Simulation summary

r²SCAN ΔSCF predicts that a Ga atom (with a share of the trapped electrons; neighbours O at 1.84, 2.00 and 2.08 Å; nearest metal Zn at 2.75 Å; 1.44 Å from the defect) at an O vacancy (charge 0; the missing O was bonded to 1 Ga and 2 Zn; nearest metals Ga at 1.4 Å, Zn at 1.6 Å, Zn at 2.4 Å, Zn at 3.2 Å and In at 3.5 Å) in low-density amorphous InGaZnO4 (5.24 g/cm³) (remark: not checked against measurements; a learned potential made the glass) has a Ga 2p chemical shift in binding energy, referenced to the average of all Ga sites in the defect-free film of -0.19 eV.